* oxygen vacancy (V_O) in amorphous indium gallium zinc oxide with In:Ga:Zn = 2:1:1, N = 171 atoms, sample 7: HSE06 (relaxed in HSE06) + transition-state theory with r2SCAN prefactors (remark: a learned potential made the glass; not checked against measurements; corrected for the glass's own relaxation) log10 diffusion coefficient (cm²/s) of the defect with charge +2 at T = 400 °C -10.5
* single iron adatom at an A-type step, with its square microfacet, on Pt(111): transition-state theory on r2SCAN+rVV10 with PBEsol's prefactor (remark: this method missed its lab check on barriers; the slab's magnetism may be an artefact) terrace site-to-site jump frequency per path at 25 °C 1.3e+09 s⁻¹, terrace site-to-site jump frequency per path at 100 °C 6.3e+09 s⁻¹, terrace site-to-site jump frequency per path at 250 °C 3.8e+10 s⁻¹, terrace site-to-site jump frequency per path at 400 °C 1e+11 s⁻¹
* Si0.5Ge0.5(100)-(2×1), with one H on each dimer atom, etch step (*Ge)SiH3 + *Ge-H → *Ge + *Ge + SiH4(g) (SiH4 leaving, with a neighbour's H; once the site has reacted with 2 H2), at the Si that starts bonded to H at 1.48, H at 1.48, H at 1.49 and Ge at 2.39 Å, whose 2.39 Å bond breaks, 1.22 nm² cell: HSE06-D3(BJ)//r2SCAN+rVV10 (remark: r2SCAN+rVV10 missed its lab check on barriers; may include the relief of strain in an etched pit; one random arrangement of the alloy) reverse barrier from the adsorbed products 0.64 eV
* MnCl2 (10-14), reaction Mn* + 2 Cl* + HBr(g) → Mn vacancy + MnClBr(g) + HCl(g) at a top Mn atom (originally bonded to 5 Cl), in-plane supercell area: 1.58 nm2: ωB97M-V//r2SCAN+rVV10 (remark: r2SCAN+rVV10 missed its lab check on which materials etch) energy change of the overall reaction per etched atom 2.97 eV
* gas-phase DEA pathway of Co(CO)2(NO)(OH2) with Co(CO)2(NO)⁻ as the ionic fragment and H2O as the neutral fragment: CCSD(T)//ωB97X-D3(BJ) (remark: not checked against measurements; some of this molecule's thresholds have a large triples correction) thermodynamic threshold (T = 0 K) -1.22 eV
* α-aluminum(III) oxide, Co at an interstitial site, charge +1, spin 1, about S6 symmetry, nucleus: Co with 6 O at 2.05 Å and 2 Al at 2.18 Å, part of the defect and with the most spin: PBEsol on HSE06 geometries (remark: not checked against measurements) ⁵⁹Co nuclear quadrupole coupling constant 4.08 MHz
* gas-phase dissociative ionization e⁻ + Ti(NMe2)3(O2CH) → Ti(NMe2)3⁺ + O2CH + 2 e⁻: PBE0-D3(BJ)//ωB97X-D3(BJ) (remark: not checked against measurements) thermodynamic threshold (T = 0 K) 10.39 eV
* monoclinic indium gallium zinc oxide (space group P2/m, #10), O–W defect pair (O_i–W_In), cation-ordered structure, In site coordinated by 6 O, average distance 2.19 Å, total magnetic moment 0 μB for q = +3 and 1 μB for q = +2, metastable configuration for q = +3: r2SCAN (remark: one charge is never the lowest (negative U); from an extrapolated curve; such values missed their lab check) Franck–Condon shift d_FC in charge state +3, from the geometry of charge state +2 2.59 eV, HR factor, q = +3, starting at the q = +2 geometry 81, Franck–Condon shift d_FC in charge state +2, from the geometry of charge state +3 2.06 eV, HR factor, q = +2, starting at the q = +3 geometry 77
* amorphous In2O3, reaction In-O + NH3 → In-NH2 + H-O of one molecule with one In-O bond, at one 2.15 Å bond picked as typical, with the attacked In bonded to 5 O, and the leaving O to 4 In at angles of 99°, 102° and 107° to the bond: r2SCAN+rVV10 (remark: a learned potential made the glass; other bonds change too; rough, as the saddle's unstable mode wasn't resolved; the attacked bond doesn't fully break) zero-point energy correction to the transition-state energy relative to the free gas and the empty glass 0.04 eV
* hexagonal lanthanum sesquioxide, N–Al defect pair (N_O–Al_La), charge +2, spin 1/2, on the O site with 4 La at a mean 2.39 Å, about C1 symmetry, nucleus: N with 1 O at 1.37 Å, 1 Al at 1.94 Å and 2 La at 2.65 to 2.88 Å, part of the defect and with the most spin: r2SCAN on HSE06 geometries ¹⁴N nuclear quadrupole coupling constant -6.18 MHz, integrated spin magnetization in the atom's Voronoi volume 0.667 electrons
* amorphous 3:2:1 indium-gallium-zinc oxide, O atom (bonded to 3 Ga; 2.03 Å from the defect) at interstitial H (charge -1; as a hydroxyl; nearest metals In at 2.6 Å, In at 2.6 Å, Ga at 2.7 Å, In at 2.7 Å and Ga at 3.0 Å): LAK on r2SCAN geometries (remark: such values missed their lab check; a learned potential made the glass; it may ionize in a larger cell; metals trap two of the electrons, and in HSE06 such forms are almost never as stable as charge +1) ¹⁷O C_Q 4.66 MHz
* Ga dangling bond back-bonded to three As atoms near the HfO2/GaAs(110) interface, 1.0 Å into the GaAs from interface 2, the lower (110) face of GaAs against HfO2, total charge 0, reaction: Ga• + HCl → Ga-Cl + H: r2SCAN (remark: one path at one site in one model; not checked against measurements) reaction energy for infinitely separated reactants and products 0.82 eV